First-principles data

Formula	Symmetry	System	Method	Remark	Result	experimental value
AuGaO2	P42/mmc	-	r²SCAN	-	net magnetic moment 0.00 μB per atom	-
Y4Ta3C7	R-3m	-	r²SCAN	-	bulk modulus 203 GPa	-
K2Ti(OH)6	R-3	-	r²SCAN+rVV10	-	density 2.63 g/cm³; energy above competing phases 2 meV/atom; cohesive energy 4.28 eV/atom	-
AuAsS2	R-3	face: (1 0 1)	r²SCAN+rVV10	-	share of the equilibrium shape on {101} 50 %	-
ordered MgTe0.2Se0.6S0.2	P3m1	(0001)-oriented surface	r²SCAN	may be polar	surface energy 0.63 J/m²	-
TlF3·H2O	C2/m	-	HSE06	-	theoretical least direct gap 4.03 eV	-
WSeS	P-3m1	-	r²SCAN+rVV10	-	bulk modulus 56 GPa	-
CaNi15Zn24	P-1	-	r²SCAN	-	formation energy -0.20 eV per atom	-
Na4TiTeSe3	Pnma	-	r²SCAN+rVV10	-	volume 28.8 Å³ per atom	-
LiZnBeAlSe4	Pc	-	r²SCAN+rVV10	-	density 4.18 g/cm³; energy above competing phases 21 meV/atom; cohesive energy 3.76 eV/atom	-
Zr2SnN	P63/mmc	(10-10)-oriented surface	r²SCAN	on (10−10), with the saddle 0.24 eV below the gas	barrier to splitting gaseous H2O in r2SCAN 0.00 eV	-
TiPt6Zn	P4/mmm	(111)-oriented surface	r²SCAN	-	surface energy 2.13 J/m²	-
LiSiSe2	P-1	-	r²SCAN	-	formation energy -0.85 eV per atom	-
LiSbO3	R-3	-	DD-r²SCANH with spin-orbit coupling	-	theoretical band gap 6.50 eV	-
Sr2CaZnGaAsO4	P21/m	-	r²SCAN	-	volume 15.8 Å³ per atom	-
Mg3HgB6O13	R3m	-	r²SCAN	-	shear modulus 81 GPa; Young's modulus 211 GPa	-
Ca2YAgAsBr5	R-3m	-	r²SCAN+rVV10	-	density 4.23 g/cm³; energy above competing phases 29 meV/atom; cohesive energy 4.12 eV/atom	-
RhTaO4	Pnc2	-	r²SCAN	-	density 8.70 g/cm³; energy above competing phases 31 meV/atom; cohesive energy 6.26 eV/atom	-
Mg13ZnGe14Sb27P	P1	element: P	PBEsol, harmonic	-	lowest optical phonon at Γ (negative if imaginary) by PBEsol 32 cm⁻¹; highest phonon at Γ without the LO shift by PBEsol 333 cm⁻¹; most imaginary phonon (negative, or 0 if there is none) by PBEsol 0 cm⁻¹; top of the phonon spectrum by PBEsol 333 cm⁻¹; mean phonon frequency by PBEsol 152 cm⁻¹; ratio of the lowest phonon gap's upper edge to its lower (1 if there is no gap) by PBEsol 1.18	-
ScNiAl	Imma	-	r²SCAN	-	density 4.71 g/cm³; energy above competing phases 29 meV/atom; cohesive energy 4.71 eV/atom; states at Fermi level 0.54 per eV per atom	-
InP	P42/mnm	-	PBEsol	-	shear modulus 21 GPa; Young's modulus 57 GPa	InP (F-43m): shear modulus 34 GPa; InP (zincblende, F-43m): Young's modulus 93.8 GPa (isotropic polycrystal average)
PbGa3Te4	C2/m	-	r²SCAN+rVV10	-	formation energy -0.40 eV per atom	-
YAlO3	Pbcm	-	r²SCANh	without LO-TO splitting	highest zone-center phonon frequency 775 cm⁻¹	-
Ac4AsSe3	Pm-3m	-	r²SCAN	-	density 7.92 g/cm³; energy above competing phases 1 meV/atom; cohesive energy 5.16 eV/atom; states at Fermi level 0.42 per eV per atom	-